We ran HSE on tetragonal Ag2ZnSnS4 (space group I-42m) and found that its complexity factor of the electrons in HSE06 is 0.9, its electron mass in HSE06, in the lightest direction is 0.18 mₑ, its electron mass in HSE06, in the heaviest direction is 0.23 mₑ, its least vertical distance from the electrons' band to the next, near its edge, in HSE06 is 2.1 eV, its assured complexity factor of the electrons in HSE06 is 0.9 and its assured density-of-states mass of the electrons in HSE06 is 0.19 mₑ.
We ran r²SCAN on AlB2-type NbB2 and found that its spin polarisation of the current, negative for the minority spin is 0.00 %, its lowest plasma frequency of any direction is 8.59 eV, its highest plasma frequency of any direction is 8.88 eV, its resistivity times mean free path is 6.1 10⁻¹⁶ Ω m², its resistivity times mean free path, along the best axis is 5.9 10⁻¹⁶ Ω m² and its resistivity times mean free path, along the worst axis is 6.2 10⁻¹⁶ Ω m².
We ran r²SCAN on orthorhombic Y2B4C (space group Immm) and found that its net moment is 0.0 μB per atom.
When Al4C2SeS (space group P3m1) (gap: HSE06) is calculated with the Bethe-Salpeter equation (on r²SCAN's bands, from HSE06's gap), the photon energy of the first bright exciton (counted from HSE06's gap) is 3.71 eV.
We ran optB86b-vdW on monoclinic Sn5Se6 (space group C2/m) and found that its calculated band gap is 0.0 eV.
When the (0001) surface of Zr5As2Te4 (space group R-3m) is calculated with r²SCAN+D4, the surface energy is 0.1 J/m².
When tetragonal Ca2BeSi2O7 (space group P-42_1m) is calculated with r²SCAN, for one domain at 0 K, the size of the longitudinal piezoelectric coefficient d along c is 0.0 pC/N.
When tetragonal Y5Mg4Ru4 (space group I4/mmm) is calculated with r²SCAN, the volume is 22 Å³ per atom.
When the (101) surface plane of orthorhombic ZrSn2 (space group Fddd) is calculated with r²SCAN+rVV10, the surface energy is 1.4 J/m².
When the (101) surface plane of monoclinic Ba3In2P4 (space group C2/c) is calculated with r²SCAN+rVV10, the surface energy is 0.6 J/m².
When YGeO (space group P4/nmm) is calculated with r²SCAN, the shear modulus is 25 GPa and the Young's modulus is 67 GPa.
When monoclinic Cr4Ti2O9 (space group Cc) is calculated with r²SCAN+U, the shear modulus is 85 GPa and the Young's modulus is 225 GPa.
When monoclinic Ag2HgSnSe2S2 (space group C2) is calculated with r²SCAN+rVV10, the density is 6.07 g/cm³, the energy above competing phases is 25 meV/atom and the cohesive energy is 3.02 eV/atom.
We ran r²SCAN on the (301) surface plane of tetragonal VPt8 (space group I4/mmm) and found that its surface energy is 1.8 J/m².
We ran r²SCAN+U on triclinic MgNb4VO12 (space group P1) and found that its shear modulus is 61 GPa and its Young's modulus is 153 GPa.
We ran Boltzmann equation in r²SCAN on GdScS3 (space group Pnma) and found that its share of the lattice thermal conductivity that is tunnelling between modes at 300 K by the Boltzmann equation in r2SCAN is 13.37 % and its mean width of the phonons, as a share of their frequency, at 300 K by the Boltzmann equation in r2SCAN is 2.27 %.